DFT results

r²SCAN gives orthorhombic AgZn<sub>2</sub>F<sub>5</sub> (Cmcm, orthorhombic) a highest phonon frequency ω<sub>max</sub> of 490 cm⁻¹, a frequency of the uppermost LO branch as q → 0 of 487 cm⁻¹, an average phonon wavenumber of 226 cm⁻¹, an equivalent Debye temperature for the first phonon frequency moment of 434 K, a max. phononic bandgap width of 0 cm⁻¹ and a zero-point energy of 42.0 meV atom⁻¹. r2SCAN+U and HSE06 gives MgV2O2F6 (P1) an ion-clamped dielectric constant of 2.65, a lattice contribution to the permittivity ε<sub>latt</sub> of 3.62, a n of 1.63, an optical birefringence of 0.282, a below-gap reflectance of 0.057 and an electronic polarizability of 12.7 Å³ per formula unit.